Calculated properties

TM run on Ge2Bi2Se5 (Cm), (010) surface, 11.5 Å film finished: CBM depth below vacuum = 3.73 eV
LDA run on monoclinic VTeI (No. 11), 2D sheet, 1L finished: CBM depth below vacuum = 4.62 eV
HSE06 run on orthorhombic Mg2MnGaN4 (010) surface (No. 31), 11.4 Å thin film finished: CBM depth below vacuum = 2.88 eV
MGGAC run on Rb2Se5 (C2/m), (010) surface, 8.5 Å film finished: CBM depth below vacuum = 2.89 eV
r2SCAN+D3(BJ)-ATM run on orthorhombic perovskite cadmium metastannate (100) surface, 8.4 Å thin film finished: CBM depth below vacuum = 5.24 eV
PBEsol run on trigonal CsTlTe (11-20) surface (No. 156), 12.4 Å thin film finished: CBM depth below vacuum = 2.71 eV
LDA run on Sc3In2Te6 (C2/m), (110) surface, 11.9 Å film finished: CBM depth below vacuum = 4.87 eV
r2SCAN+rVV10 run on monoclinic silver metaborate (001) surface (No. 15), 7.6 Å thin film finished: CBM depth below vacuum = 4.07 eV
PBEsol run on monoclinic Rb5H3Cl2 (010) surface (No. 12), 4.3 Å thin film (remark: doubtful: the cells may differ in a second way, such as a distortion that only some of them made, so their differences needn't come from the stated change) finished: CBM depth below vacuum = 0.82 eV
HSEsol run on CaZrO3 (R3c), (11-20) surface, 11.3 Å film finished: CBM depth below vacuum = 1.71 eV
HSE06 run on MgTeMoO6, 2D sheet finished: CBM depth below vacuum = 4.47 eV
optB88-vdW run on hexagonal tungsten dinitride (10-11) surface (No. 181), 11.9 Å thin film finished: CBM depth below vacuum = 5.12 eV
optB88-vdW run on monoclinic Sr2SbSnP (010) surface (No. 11), 13.2 Å thin film finished: CBM depth below vacuum = 3.58 eV
optPBE-vdW run on Cu2MoSe4 (P-42m), sheet, 1 layer finished: CBM depth below vacuum = 4.44 eV
r2SCAN+D3(BJ) run on monoclinic Bi2Sb4STe8 (No. 8), 2D sheet, thickness of 2 layers (remark: doubtful) finished: CBM depth below vacuum = 4.42 eV
r2SCAN run on Hf3Se4Te2 (C2/m), sheet, 2 layers finished: CBM depth below vacuum = 4.89 eV